First-principles data

Crystal & Case & Method & Remark & Result \\
\hline
low-density amorphous structure of InGaZnO$_4$ at 5.53 grams per cubic centimetre & Ga atom (bonded to 4 O; 3.60 Å from the defect) at an O vacancy holding one H (charge +1; as H on metal; the missing O was bonded to 1 In, 1 Ga and 2 Zn; nearest metals Ga at 1.9 Å, Zn at 2.0 Å, In at 2.3 Å, Zn at 2.6 Å and Ga at 3.5 Å) & r²SCAN & such values missed their lab check; a learned potential made the glass & quadrupole coupling C_Q of ⁷¹Ga 14.8 MHz; field-gradient asymmetry η 0.36 \\
amorphous In-Ga-Zn oxide (In:Ga:Zn = 1:3:2) & Ga atom (bonded to 4 O at 1.82 to 1.87 Å), defect-free, quenched sample 5 & LAK on r2SCAN geometries & such values missed their lab check; a learned potential made the glass & quadrupole coupling C_Q of ⁷¹Ga 14.6 MHz \\
a-InGaZnO (In:Ga:Zn = 2:3:1) & Ga atom (bonded to 5 O at 1.87 to 2.05 Å), quenched sample no. 2, free of defects & r²SCAN & such values missed their lab check; a learned potential made the glass & quadrupole coupling C_Q of ⁷¹Ga -19.7 MHz; field-gradient asymmetry η 0.51 \\
amorphous Ga-Zn mixed oxide with a molar Ga-to-Zn ratio of 2:1 & Ga atom (neighbours O at 1.83, 1.84 and 1.91 Å; H at 1.55 Å; nearest metal Zn at 3.05 Å; 1.55 Å from the defect) at an O vacancy holding two H (charge 0; as two H on metals; the missing O was bonded to 3 Ga; nearest metals Ga at 1.9 Å, Ga at 2.0 Å, Ga at 2.4 Å, Ga at 3.3 Å and Ga at 3.4 Å) & r²SCAN & such values missed their lab check; a learned potential made the glass & quadrupole coupling C_Q of ⁷¹Ga -18.5 MHz; field-gradient asymmetry η 0.76 \\
a-InGaZnO (In:Ga:Zn = 1:4:1) & Ga atom (bonded to 4 O; 2.57 Å from the defect) at interstitial H (charge +1; as a hydroxyl; nearest metals In at 2.4 Å, Ga at 2.5 Å, Ga at 2.6 Å, Ga at 2.8 Å and Ga at 3.0 Å) & r²SCAN & such values missed their lab check; a learned potential made the glass; the sign means little, as η is near 1 & quadrupole coupling C_Q of ⁷¹Ga 16.6 MHz; field-gradient asymmetry η 0.95 \\
Ga$_2$O$_3$ (amorphous) & Ga atom (bonded to 5 O; 3.34 Å from the defect) at an O vacancy (charge +2; the missing O was bonded to 4 Ga; nearest metals Ga at 2.1 Å, Ga at 2.2 Å, Ga at 2.3 Å, Ga at 2.4 Å and Ga at 3.3 Å) & r²SCAN & such values missed their lab check; a learned potential made the glass & quadrupole coupling C_Q of ⁷¹Ga -18.5 MHz; field-gradient asymmetry η 0.63 \\
a-InGaZnO (In:Ga:Zn = 2:2:1) & Ga atom (bonded to 5 O at 1.86 to 2.06 Å) (the 3rd highest in coupling of 3 such), quenched sample no. 5, free of defects & r2SCAN with semicore states & such values missed their lab check; a learned potential made the glass; the sign means little, as η is near 1 & quadrupole coupling C_Q of ⁷¹Ga -13.7 MHz \\
a-InGaZnO (In:Ga:Zn = 1:3:6) & Ga atom (bonded to 4 O; 3.42 Å from the defect) at an O vacancy (charge 0; the missing O was bonded to 2 Ga and 1 Zn; nearest metals Ga at 1.3 Å, Ga at 1.7 Å, Zn at 2.3 Å, Ga at 3.1 Å and Zn at 3.1 Å) & LAK on r2SCAN geometries & such values missed their lab check; a learned potential made the glass & quadrupole coupling C_Q of ⁷¹Ga -11.6 MHz \\
amorphous In-Ga mixed oxide with a molar In-to-Ga ratio of 1:2 & Ga atom (bonded to 5 O at 1.84 to 2.10 Å), quenched sample no. 1, free of defects & r²SCAN & such values missed their lab check; a learned potential made the glass & quadrupole coupling C_Q of ⁷¹Ga -13.6 MHz; field-gradient asymmetry η 0.58 \\
a-InGaZnO (In:Ga:Zn = 1:1:2) & Ga atom (bonded to 4 O at 1.82 to 1.87 Å) (the lower in coupling of 2 such), quenched sample no. 6, free of defects & r2SCAN with semicore states & such values missed their lab check; a learned potential made the glass & quadrupole coupling C_Q of ⁷¹Ga -6.5 MHz \\
amorphous In-Ga mixed oxide with a molar In-to-Ga ratio of 1:5 & Ga atom (bonded to 4 O at 1.85 to 1.91 Å), quenched sample no. 1, free of defects & LAK on r2SCAN geometries & such values missed their lab check; a learned potential made the glass & quadrupole coupling C_Q of ⁷¹Ga -21.5 MHz \\
amorphous Ga-Zn mixed oxide with a molar Ga-to-Zn ratio of 5:1 & Ga atom (bonded to 5 O; 3.98 Å from the defect) at an O vacancy holding one H (charge +1; as H on metal; the missing O was bonded to 3 Ga; nearest metals Ga at 2.0 Å, Ga at 2.4 Å, Ga at 2.5 Å, Ga at 3.1 Å and Zn at 3.5 Å) & r²SCAN & such values missed their lab check; a learned potential made the glass; the sign means little, as η is near 1 & quadrupole coupling C_Q of ⁷¹Ga 11.6 MHz; field-gradient asymmetry η 0.91 \\
amorphous Ga-Zn oxide (Ga:Zn = 1:5) & Ga atom (bonded to 4 O at 1.82 to 1.91 Å), defect-free, quenched sample 2 & HSE06 on r2SCAN geometries & such values missed their lab check; a learned potential made the glass & quadrupole coupling C_Q of ⁷¹Ga 14.2 MHz \\
a-InGaZnO (In:Ga:Zn = 1:2:1) & Ga atom (bonded to 5 O at 1.84 to 2.32 Å), quenched sample no. 4, free of defects & r2SCAN with semicore states & such values missed their lab check; a learned potential made the glass & quadrupole coupling C_Q of ⁷¹Ga 27.2 MHz \\